DFT results

Calculations on Ta(110) with subsurface interstitial S (1.6 S atoms/nm², most stable site up to 2.15 Å deep) with rev-vdW-DF2 (remark: a host atom moved far off its site) yield a frequency ν of the softest of the three localized S modes with the host held fixed of 306 cm-1, a second lowest of the three S normal-mode frequencies in a rigid host of 307 cm-1 and a highest of the three vibrational frequencies of S (host atoms fixed) of 468 cm-1.

With rev-vdW-DF2, we obtain for the transition state for S diffusion into Cu(100) (1.7 S atoms/nm², between its most stable site on the surface and that 2.15 to 4.3 Å deep) (remark: the saddle leads to a state with a displaced host atom) a S vib. freq. (fixed host, lower of 2 modes ⊥ to path) of 373 cm-1 and a vibrational wavenumber of S in the frozen host (upper of two modes normal to the path) of 376 cm-1.

Calculations on an additional S atom in a-W2N (in one cell, at the highest saddle of the easiest endless path, with nearby atoms W 2.28, W 2.28, W 2.32, W 2.36, N 2.40, N 2.58, W 2.86 Å away) with r²SCAN (remark: a learned potential made the glass; no mode is imaginary here, as the unstable one also moves the host) yield a frequency of the lowest of three localized S vibrations with the host held fixed of 252 cm-1, a middle of the three S normal-mode frequencies in a rigid host of 401 cm-1 and a highest of the three S vibrational frequencies with host atoms fixed of 479 cm-1.

With rev-vdW-DF2, we obtain for atomic sulfur adsorbed on the Al–Rh-terminated (110) surface of RhAl (1.3 S atoms/nm², most stable site) a frequency ν of the softest of the three localized S modes with the host held fixed of 179 cm-1, a second lowest of the three S normal-mode frequencies in a rigid host of 215 cm-1 and a highest of the three vibrational frequencies of S (host atoms fixed) of 320 cm-1.